Computed values

A freestanding sheet of TiZrS₄ [P2/m] (2 layers) was studied in rev-vdW-DF2, where its directionally averaged hole effective mass (harmonic mean) equals 0.206 m_e.
A sheet of Hf2Pt3S7Se3 [Cm] (1 layer) was studied in r²SCAN+rVV10, where its directionally averaged hole effective mass (harmonic mean) equals 0.255 m_e.
ScAsO₃ [R3m] was studied in r2SCAN, where its directionally averaged hole effective mass (harmonic mean) equals 1.863 m_e, its Voigt–Reuss–Hill shear modulus equals 32.74 GPa, its polycrystalline Young's modulus (Hill) equals 87.91 GPa, its C11 equals 188.0 GPa, its C12 equals 107.8 GPa and its C13 equals 57.00 GPa.
Cd2STe [I-42d] was studied in r2SCAN, where its directionally averaged hole effective mass (harmonic mean) equals 0.285 m_e, its Voigt–Reuss–Hill shear modulus equals 15.59 GPa, its polycrystalline Young's modulus (Hill) equals 42.31 GPa, its C11 equals 61.27 GPa, its C12 equals 43.15 GPa and its C13 equals 43.71 GPa.
CdNaRbO₂ [C2/c] was studied in PBEsol, where its directionally averaged hole effective mass (harmonic mean) equals 1.165 m_e, its Voigt–Reuss–Hill shear modulus equals 9.58 GPa, its polycrystalline Young's modulus (Hill) equals 27.03 GPa, its Voigt-Reuss-Hill Poisson ratio ν_VRH equals 0.411, its speed of sound (longitudinal, polycrystalline) equals 3.675 km s⁻¹ and its transverse elastic wave velocity in the polycrystal equals 1.431 km s⁻¹.
Within r2SCAN, Ba₄SbTe₂Br [I4/mmm] is found to have a directionally averaged hole effective mass (harmonic mean) of 0.424 m_e.
Within r²SCAN+rVV10, SnCl₂ [C2/m] is found to have a directionally averaged hole effective mass (harmonic mean) of 1.571 m_e.
Al3GaP3Sb [Amm2] was studied in PBEsol, where its directionally averaged hole effective mass (harmonic mean) equals 0.196 m_e, its Voigt–Reuss–Hill shear modulus equals 41.31 GPa, its polycrystalline Young's modulus (Hill) equals 104.8 GPa, its highest Gamma-point phonon wavenumber of the calculated cell equals 412.1 1/cm, its Voigt-Reuss-Hill Poisson ratio ν_VRH equals 0.269 and its HV (empirical estimate) equals 6.237 GPa.
GeGaF5 [C2/c] was studied in r2SCAN (remark: doubtful), where its directionally averaged hole effective mass (harmonic mean) equals 8.308 m_e.
Within r2SCAN, In4AlP2Sb3 [Cm] (remark: doubtful: the gap is so narrow that the bands may be inverted) is found to have a directionally averaged hole effective mass (harmonic mean) of 0.287 m_e.
SiGe₃S₄Se₄ [P1] was studied in r²SCAN+D3(BJ) (remark: doubtful), where its directionally averaged hole effective mass (harmonic mean) equals 1.327 m_e.
InGeTe₃ [P-31m] was studied in LDA (remark: doubtful: the gap is so narrow that the bands may be inverted), where its directionally averaged hole effective mass (harmonic mean) equals 0.394 m_e.
Within HSE06+D3, Al₂Se₅ [C2/m] (remark: doubtful) is found to have a directionally averaged hole effective mass (harmonic mean) of 0.843 m_e.
Within rVV10, Nb₂FeS₆ [Cm] (remark: doubtful) is found to have a directionally averaged hole effective mass (harmonic mean) of 2.142 m_e.
ZrHf₃S₂Se₆ [Pm] was studied in r²SCAN+D3(BJ), where its directionally averaged hole effective mass (harmonic mean) equals 0.739 m_e.
Within rVV10, Ga₄In₂Te₃S₃ [Cm] is found to have a directionally averaged hole effective mass (harmonic mean) of 0.361 m_e, a Voigt–Reuss–Hill shear modulus of 15.48 GPa, a polycrystalline Young's modulus (Hill) of 39.07 GPa and a Voigt-Reuss-Hill Poisson ratio ν_VRH of 0.262.
Within r2SCAN, ZnHfO3 [R-3] (remark: doubtful) is found to have a directionally averaged hole effective mass (harmonic mean) of 1.613 m_e.
Cd₄SiGeSe₈ [Amm2] was studied in r2SCAN (remark: doubtful), where its directionally averaged hole effective mass (harmonic mean) equals 0.726 m_e.
YTlSeTe [P-6m2] was studied in r²SCAN+rVV10, where its directionally averaged hole effective mass (harmonic mean) equals 0.255 m_e.
A sheet of ZrSnSe4 [P21/m] (1 layer) was studied in r²SCAN+D3(BJ), where its directionally averaged hole effective mass (harmonic mean) equals 0.290 m_e.
Within mBJ, Ca₃SiO [Imma] is found to have a directionally averaged hole effective mass (harmonic mean) of 0.152 m_e.
Within rVV10, a freestanding sheet of Zr₄S₇Se [Cm] (2 layers) is found to have a directionally averaged hole effective mass (harmonic mean) of 0.266 m_e.
Within LDA, H₄NI [P4/nmm] is found to have a directionally averaged hole effective mass (harmonic mean) of 1.135 m_e.
Within r²SCAN+D3(BJ), a freestanding sheet of MoW₄S₆Te₄ [Cm] (2 layers) is found to have a directionally averaged hole effective mass (harmonic mean) of 2.134 m_e.